Simulation summary

CNTi2 in Pmm2, -1.2% isotropic strain within the (100) plane | PET-OMat-S (machine-learned potential) | energy relative to the unstrained structure: 4.215 meV atom⁻¹ | mean in-plane stress (negative in compression): -5.791 GPa
CrO8RbSe2 in P-3m1 | PBE+U | maximum site-projected spin moment: 2.900 μB
Co2GePt2Si3 in Pm | DFT (PBE) | avg. NN distance at the Co site (10 neighbors): 2.540 Å
S4SnZr, 2D slab, cell parameters taken from TiSnS4 | HSE06 hybrid DFT (remark: doubtful: the step to a band edge, which was taken from another method's bands, may not hold here) | electron affinity χ: 5.93 eV
AgI3Na2 in P-3m1 | GW (G₀W₀@LDA) | calculated minimum vertical band gap: 3.858 eV
MgO2Zn in P3m1 | DFT (PBEsol) | effective mass of electrons: 0.24 m_0
Ge2Si2Sn in R3m, (0001) plane strained biaxially by -3.6%, remaining dimensions unchanged | DFT (PBE) | near-Fermi-level density of states (DOS, window half-width ≈ 0.2 eV): 0.219 states/eV per atom | energy relative to the unstrained structure: 29.91 meV atom⁻¹ | mean in-plane stress (negative in compression): -5.422 GPa
B2GaN2P in P3m1, pressure: 8 GPa | DFT (PBEsol) | unit-cell parameter a: 2.967 Å | lattice parameter c: 7.349 Å | crystallographic density Dx: 4.456 g/cm^3 | nearest-neighbor distance averaged over all atoms: 1.728 Å | shortest N nearest-neighbour distance: 1.545 Å | first-shell N bond distance (max.): 1.934 Å
FeH4Ni in Cmmm | DFT (PBE) | crystallographic density Dx: 4.979 g/cm^3 | nearest-neighbor distance averaged over all atoms: 1.663 Å | unit-cell parameter a: 5.529 Å | unit-cell parameter b: 5.570 Å | lattice parameter c: 2.568 Å | avg. NN distance at the H site (3 neighbors): 1.683 Å
BiCd2 in P6/mmm | RPBE+SOC (remark: doubtful) | near-Fermi-level density of states (DOS, window half-width ≈ 0.2 eV): 0.559 states/eV per atom
manganese chloride in P42/nmc, cell parameters taken from ZnCl2 | DFT-LDA | calculated VBM–CBM gap: 1.28 eV
titanium ditelluride, 2D slab | PBE+SOC | work function Φ: 4.87 eV
FeI6Sr2 in Fm-3m | PET-OMat-S (machine-learned potential) | E_form: -1.10 eV atom⁻¹
AsIn3Sb2 in I-4m2, +2.25% isotropic strain within the (001) plane | r2SCAN meta-GGA | cell volume per atom: 33.6 A^3/atom
Ga2GeTe4 in R-3m, +1.6% isotropic strain within the (0001) plane | DFT-LDA (remark: doubtful) | energy relative to the unstrained structure: 3.806 meV atom⁻¹
MoW6 in Fmmm, +1.5% uniaxial strain parallel to [010] | DFT (PBEsol) | first-shell W bond distance (max.): 2.750 Å | ⟨ε⊥⟩: -0.410 %